Calculated properties

With HSE06, we obtain for Sr3Sc2O5Te [P4/mmm] a computed electronic band gap of 3.24 eV.
With HSE06, we obtain for Mg3W2N6 [C2/m] a computed electronic band gap of 1.98 eV.
With r2SCAN0, we obtain for Cs15Ca16NiI16Br32 [Cm] a computed electronic band gap of 4.38 eV.
With r²SCAN, we obtain for Na2CaMn2V2SiO12 [I41/acd] a computed electronic band gap of 0.91 eV.
With HSE06, we obtain for Cu2V4O11 [C2/m] a computed electronic band gap of 1.26 eV.
With HSE06, we obtain for GdGa18B5N24 [P1] a computed electronic band gap of 3.15 eV.
Calculations on Cu2MgSiTe4 [Pmn2_1] with r2SCAN+rVV10 yield a computed electronic band gap of 1.01 eV.
Calculations on Mg3MnO4 [Cmmm] with r2SCAN+U yield a computed electronic band gap of 3.06 eV.
With HSE06, we obtain for Al18AsN17 [Fmm2] a computed electronic band gap of 2.18 eV.
With evGW0, we obtain for Na2GeO3 [Cmc2_1] a computed electronic band gap of 6.75 eV.
Calculations on Sr3PbGa2Ta2O12 [R-3] with HSE06 yield a computed electronic band gap of 5.42 eV.
With r2SCAN+rVV10, we obtain for TiNb2S6 [P6_3/mcm] a computed electronic band gap of 0.00 eV.
Calculations on Ba20O19(O2) [I4/m] with HSE06 yield a computed electronic band gap of 3.33 eV.
Calculations on CuInSi4P4 [P1] with DD-r2SCANH with spin-orbit coupling yield a computed electronic band gap of 1.36 eV.
With DD-RSH-CAM with spin-orbit coupling, we obtain for CdAlSbS [R3m] a computed electronic band gap of 1.05 eV.
Calculations on La5Al3Ti3O18 [P-1] with HSE06 yield a computed electronic band gap of 4.28 eV.